We ran DFT-r2SCAN on a N-on-Ge substitution (NGe) (site 13 of 14) in SnGe14Si (P3m1) (doped with 7.14% nitrogen) and found that its length of lattice vector a is 4.007 Å, its lattice parameter c is 25.74 Å, its average bond length at the dopant site (4 nearest neighbors) is 2.238 Å and its relative change in mean atomic volume is -4.166 %.

We ran DFT-HSE06 on a Fe-on-Mn substitution (FeMn) in FrMnF3 (Pm-3m) (1 of 6 replaced) and found that its length of lattice vector a is 4.391 Å, its average bond length at the dopant site (6 nearest neighbors) is 2.163 Å and its relative change in mean atomic volume is -0.292 %.

When Pd2AgS3 (P-3m1) is calculated with DFT-r2SCAN, the length of lattice vector a is 7.028 Å and the lattice parameter c is 5.168 Å.

We ran DFT-r2SCAN on a Sr-on-Mg substitution (SrMg) in MgAl2O4 spinel (1 of 8 replaced) and found that its length of lattice vector a is 8.159 Å, its average bond length at the dopant site (4 nearest neighbors) is 2.189 Å and its relative change in mean atomic volume is 2.783 %.